Computed values

At the LAK on r²SCAN geometries level, an O atom (bonded to 2 In and 1 Ga; 1.52 Å from the defect) at interstitial H (charge +1; as a hydroxyl; nearest metals Ga at 2.3 Å, Ga at 2.3 Å, Zn at 2.7 Å, In at 2.8 Å and Zn at 3.0 Å) in amorphous In-Ga-Zn oxide (In:Ga:Zn = 2:1:2) (remark: such values missed their lab check; a learned potential made the glass) shows a nuclear quadrupole coupling constant C_Q of ¹⁷O of 3.51 MHz.